DFT results

When GaIn3N4 (space group P63mc, #186) is calculated with vdW-DF-cx (remark: doubtful: it includes the strain energy of another functional's geometry), the energy of formation is -0.26 eV/atom.

We ran BLYP on Ba2O6TiZr (space group P4/mmm, #123) (input geometry: Pmm2, No. 25) and found that its energy of formation is -3.51 eV/atom.

We ran LDA on O6Se2Sn (space group Pa-3, #205) and found that its energy of formation is -1.15 eV/atom.

We ran PBE on copper gallium oxide (CuGaO2) (space group Cmmm, #65) (relaxed from Cmmm structure 1) and found that its energy of formation is -1.11 eV/atom.

When Ag3AlNa (space group P6/mmm, #191) is calculated with PBE, the energy of formation is -0.05 eV/atom.

We ran r2SCAN on BaP2Pd2 (space group P4/mmm, #123) and found that its energy of formation is -0.90 eV/atom.

We ran rev-vdW-DF2 on PdSSe (space group P21/c, #14) and found that its energy of formation is -0.30 eV/atom.

We ran MACE-MPA-0 (machine-learned potential) on Nb2AlC MAX phase (space group P63/mmc) and found that its energy of formation is -0.57 eV/atom.